First-principles data

Within r2SCAN+SOC, a neutral H interstitial in NbPdGe (P-62m) (27-atom cell, from the pure elements) (remark: doubtful: it includes the strain energy of another functional's geometry) is found to have a defect formation enthalpy ΔH_f of 0.4 eV. Within AM05, a neutral In-on-Au antisite defect (site 2 of 2) in Au4InSb (P2/c) (24-atom supercell, referenced to the pure elements) (remark: doubtful: it includes the strain energy of another functional's geometry) is found to have a defect formation enthalpy ΔH_f of 0.0 eV. Within SevenNet-0 (machine-learned potential), a neutral Sc-on-Sn antisite in ScRuPtSn (I-4m2) (32-atom cell, from the pure elements) is found to have a defect formation enthalpy ΔH_f of -0.9 eV. Within SevenNet-0 (machine-learned potential), the neutral Sr vacancy in SrPt2Cd4 (P4_2/mnm) (28-atom supercell, referenced to the pure elements) is found to have a defect formation enthalpy ΔH_f of 3.0 eV. A neutral Fe-on-P antisite (9-fold site) in ZrFe6P4 (P-6m2) (33-atom cell, from the pure elements) was studied in DFT (LDA) (remark: doubtful: it includes the strain energy of another functional's geometry), where its defect formation enthalpy ΔH_f equals 3.5 eV. Within DFT-r2SCAN, the neutral S vacancy (site 3 of 8) in HgZn7S8 (Cm) (32-atom supercell, referenced to the pure elements) is found to have a defect formation enthalpy ΔH_f of 4.0 eV. The neutral Ni vacancy (next to 2 Au, 3 Bi, 3 In and 6 Ni) in Ni3AuInBi (P3m1) (36-atom supercell, referenced to the pure elements) was studied in DFT-PBEsol, where its defect formation enthalpy ΔH_f equals -0.4 eV. The neutral In vacancy in Mg4Ag3In (P4/mmm) (64-atom supercell, referenced to the pure elements) was studied in DFT (LDA) (remark: doubtful: it includes the strain energy of another functional's geometry), where its defect formation enthalpy ΔH_f equals 0.7 eV. Within rVV10, the neutral Ta vacancy (site 1 of 2) in Ta2WMoSe8 (P1) (24-atom supercell, referenced to the pure elements) is found to have a defect formation enthalpy ΔH_f of 4.0 eV. Within DFT-r2SCAN, a neutral In-on-Sc antisite defect (site 2 of 3) in YSc6InN8 (P4/mmm) (32-atom supercell, referenced to the pure elements) is found to have a defect formation enthalpy ΔH_f of 4.7 eV. Within r2SCAN+SOC, the neutral La vacancy (site 1 of 2) in La2ScZrAs4 (P2/m) (32-atom supercell, referenced to the pure elements) (remark: doubtful: it includes the strain energy of another functional's geometry) is found to have a defect formation enthalpy ΔH_f of 4.5 eV. Within rSCAN, the neutral Ta vacancy (site 2 of 2) in Ta3NbW4 (Pmmm) (32-atom supercell, referenced to the pure elements) (remark: doubtful: it includes the strain energy of another functional's geometry) is found to have a defect formation enthalpy ΔH_f of 5.2 eV.